Calculated properties

Compound; Symmetry; Functional; Remark; Magnetic moment [μ_B/atom]
FeSn4; P4/mmm; DFT (r2SCAN); -; 0.00
BiPbO₂Cl; Cmcm, no. 63; r2SCAN+rVV10; -; 0.00
GaPdSc; Pnma, no. 62; DFT (PBEsol); -; 0.00
Ca2Pd2Ga; C2/c; r2SCAN+rVV10; -; 0.00
AuMg₃Sr₄; P4/mmm, no. 123; DFT (r2SCAN); -; 0.00
ZnNi9O10; P-1; r2SCAN+U; -; 0.10
Bi7FeSb24S48; P1; r2SCAN+rVV10; the magnetic order is undecided; 0.06
TiScO; P4/nmm, no. 129; DFT (r2SCAN); -; 0.00
BeMgSi₂P₄; I4̄, no. 82; DFT (r2SCAN); -; 0.00
Fe₂Y₅Te₂; Cmcm, no. 63; DFT (r2SCAN); -; 0.00
Lu₈Y₇AlO₃₂; Cm, no. 8; DFT (r2SCAN); -; 0.00
Ga₄Ti₃Hf₂; P2₁/c, no. 14; DFT (r2SCAN); -; 0.00
GaZn₂Sr₃; C2/c, no. 15; DFT (r2SCAN); -; 0.00
AlInO₃; P6₃/mmc, no. 194; hybrid DFT (HSE06); -; 0.00
MoRa₂O₅; P1, no. 1; hybrid DFT (HSE06); -; 0.00
In₃S₄; R3̄m, no. 166; r2SCAN+rVV10; -; 0.00
La5Cu2; C2/c; DFT (r2SCAN); -; 0.00
Sn₇Cu₄S₁₆; R3m, no. 160; r2SCAN+rVV10; -; 0.00
ZnMg₂LaP₃; P6₃/mmc, no. 194; hybrid DFT (HSE06); -; 0.00
Zn₁₆AgSi₁₅O₄₈; P1, no. 1; DFT (r2SCAN); the magnetic order is undecided; 0.01
MgAg2In; Fm-3m; DFT (r2SCAN); -; 0.00
TlY₃N; Pm3̄m, no. 221; DFT (r2SCAN); -; 0.00
Pd₃Se₄; C2/m, no. 12; r2SCAN+rVV10; -; 0.00
BaCa2(AsO4)2; R-3; r2SCAN+rVV10; -; 0.00
BaNiO2; Cmcm; r2SCAN+U; -; 0.00
AgCd2InSe2S2; Cm; r2SCAN+rVV10; -; 0.00
Ba24Hf5ReO36; P-3; DFT (r2SCAN); the magnetic order is undecided; 0.05
Al₃Pt₂Ca; C2/m, no. 12; DFT (r2SCAN); -; 0.00
Sc₁₆Pt₁₅MnO₅₆; R3̄m, no. 166; DFT (r2SCAN); the magnetic order is undecided; 0.03
Ga₃ScN₄; Cm, no. 8; r2SCAN+rVV10; -; 0.00
BaInAlSe4; P4/nbm; r2SCAN+rVV10; -; 0.00
CaB₂O₄; Pbcn, no. 60; DFT (r2SCAN); -; 0.00